DFT results

The recoil ejection of H from the surface of H-passivated Si(100)-2×1 (one H on every dimer atom) after an uptake of 3.4 HCl/nm² (single trajectory, H bonded to 1 surface Si atom and 2.10 Å lower than the highest atom, given 3.711 eV of kinetic energy along the outward normal, 1.18 nm² supercell, T = 0 K) was studied in r²SCAN molecular dynamics, where its rise of the H (at 2.14 fs) equals 0.53 Å, its rise of the H (at 4.96 fs) equals 1.05 Å, its rise of the H (at 9.23 fs) equals 1.56 Å, its rise of the H (at 15.25 fs) equals 2.04 Å, its rise of the H (at 22.88 fs) equals 2.50 Å and its rise of the H (at 33.13 fs) equals 3.03 Å.